crystal & symmetry & case & theory & remark & result \\
\hline
conversion of adsorbed CH3NCH and adsorbed oxygen into adsorbed CH3NC and adsorbed OH on Mo(321) & - & - & harmonic transition-state theory on r²SCAN+rVV10//rev-vdW-DF2 & the same calculation in rev-vdW-DF2 missed its lab check on barriers & log10 k_fwd (s⁻¹ per site, unit coverages) at 200 °C -1.6; log10 k_fwd (s⁻¹ per site, unit coverages) at 300 °C 0.9; log10 k_fwd (s⁻¹ per site, unit coverages) at 400 °C 2.7; log10 of the reverse rate constant in s⁻¹ at 300 °C, per site at unit coverages 3.7 \\
CH3C(CH3)N on the Ni/Si-terminated (111) surface of NiSi & - & - & rev-vdW-DF2 & - & shortest C-Si distance (adsorbate C, surface Si) 2.02 Å; shortest N-Si distance (adsorbate N, surface Si) 1.79 Å; d(C–C) in the adsorbate 1.53 Å; C-N bond length of the adsorbed species 1.49 Å \\
gas-phase reaction TeF2 + H2O → TeF(OH) + HF & - & - & ωB97M(2)//PBE0-D3(BJ) & not checked against measurements & enthalpy change of the reaction at 298 K 2.8 kJ mol⁻¹ \\
Si–O bond scission in SiF3-OSiH3, a molecular model of SiO2, via acidic hydrolysis with H3O⁺ in water & - & 3 additional explicit water molecules, 1 M etchant, associative mechanism & LC-ωPBE-D3(BJ)/SMD//B3LYP-D4 & this method missed its lab check; probably too high, as the hydronium must stay beside the bond & Gibbs free energy change for forming the third intermediate (adduct) from the isolated reactants at 25 °C 56.7 kJ mol⁻¹; Gibbs free energy change at 25 °C on going from the separated reactants to transition state 4 (breaking of the Si-O bond) 69.6 kJ mol⁻¹; relative free energy of the product complex (PC) at 25 °C, with the sum of the isolated reactants set to zero 56.4 kJ mol⁻¹ \\
Si0.5Ge0.5(100)-(2×1), one H per dimer atom, with 3.3 H per nm² then replaced by Cl & - & removal of one surface atom as GeCl4(g), surface area of 1.23 nm² per cell & rev-vdW-DF2//r²SCAN+rVV10 & not checked against measurements; an upper bound; one random arrangement of the alloy & energy cost of removal at the easiest site found, with any ligands abstracted from the surface 7.50 eV \\
baddeleyite (ZrO2) & - & pair made of Si at the Zr position and a H interstitial defect, defect charge -1, C1 point symmetry & r2SCAN meta-GGA & - & length of the defect's Si-H bond 1.403 Å; total spin magnetic moment 0 μB \\
ScSi(111) slab & No. 63 & outer planes as cut: Si/Si/Sc/Sc at depths of 0.0/1.7/1.9/2.5 Å, axes: 4.0 × 9.9 × 3.7 Å & r²SCAN+rVV10//rev-vdW-DF2 & not checked against measurements & electron work function 5.12 eV \\
SiH adsorbate on (021)-oriented C49 TiSi2 terminated by its Si plane (lattice constants a < c < b) & - & - & rev-vdW-DF2 & - & total net Bader charge summed over the adsorbate atoms -0.18 e; work function change upon adsorption at one adsorbate per 1.36 nm² -0.14 eV; highest harmonic vibrational frequency of the adsorbate 2086 cm^-1 \\
CuAu-I ordered GaInAs2 & No. 115 & As-on-In antisite defect, overall spin moment 0 μB when the defect charge is +2, 1 μB when it is +1 & HISS & such values missed their lab check & vertical emission energy for recombination of a conduction band electron with the defect in charge state +2 0.18 eV; E_abs for electron photoemission to the conduction band from q = +1 (vertical) 0.57 eV; vertical transition energy for radiative hole capture, initial charge state +1 0.38 eV; optical ionization energy (vertical) for hole detrapping from charge +2 0.77 eV \\
AlRu & No. 221 & freestanding 1.56-nm-diameter nanowire oriented along the [111] direction, wire stoichiometry Al37Ru37, 74 atoms in the 1D unit cell, temperature 300 K, axial current flow & PBEsol on rescaled r²SCAN geometries & not checked against measurements; functionals differ widely on its moments; the k-mesh may miscount a channel & Sharvin conductance 12.1 G₀; Sharvin conductance per unit cross section GSh/A 0.494 ×10¹⁵ S/m²; ballistic conductance per unit area relative to bulk 0.355; electrical conductivity normalized to the bulk value for the same constant relaxation time 0.127 \\
BNB(ads) on Ru(0001) & - & - & rev-vdW-DF2 & - & shortest B-Ru distance (adsorbate B, surface Ru) 2.11 Å; shortest N-Ru distance (adsorbate N, surface Ru) 2.18 Å; B-N bond length of the adsorbed species 1.40 Å \\
clean anatase TiO2(101) with adsorbed H2O & - & molecular adsorption, coverage 0.86 nm⁻² & r²SCAN+rVV10 & - & q_ads (Bader, net) 0.05 e; shift in the local vacuum level above the surface upon adsorption -0.22 eV \\